DFT results

Formula & Space group & Case & Theory & Result \\
\hline
CsAsO$_2$ & Ama2, #40 & - & r²SCAN, harmonic & lowest optical phonon at Γ (negative if imaginary) by r2SCAN 34 cm⁻¹; highest phonon at Γ without the LO shift by r2SCAN 839 cm⁻¹; lowest phonon among the waves that double the cell (negative if imaginary) by r2SCAN -7 cm⁻¹; top of the phonon spectrum by r2SCAN 851 cm⁻¹ \\
Ca$_4$MnO$_6$ & R$\bar{3}$c, #167 & element: Ca & harmonic phonons (r²SCAN, with PBE+U's Born charges) & lowest optical phonon at Γ (negative if imaginary) by r2SCAN 119 cm⁻¹; highest phonon at Γ without the LO shift by r2SCAN 623 cm⁻¹; lowest phonon among the waves that double the cell (negative if imaginary) by r2SCAN 89 cm⁻¹; most imaginary phonon (negative, or 0 if there is none) by r2SCAN 0 cm⁻¹; top of the phonon spectrum by r2SCAN 625 cm⁻¹; mean phonon frequency by r2SCAN 333 cm⁻¹ \\